DFT results

Task: estimate the HSE06 result for an Ir dopant on a Si site in 4H-silicon carbide in P6_3mc, no. 186 (4H polytype, charge 0, spin 1/2, on the hexagonal site of Si, about Cs symmetry, nucleus: C with 3 Si at 1.86 to 1.90 Å and 1 Ir at 1.99 Å, 1.99 Å from the atom with the most spin, mean of 2 alike).
Answer: isotropic HFCC for ¹³C -2.86 MHz, axial component b of the carbon-13 hyperfine tensor (A∥ = a + 2b) 5.10 MHz, N↑ − N↓ in the atom's Voronoi cell 0.055 electrons and p-orbital spin population in the atom's PAW sphere 0.017 electrons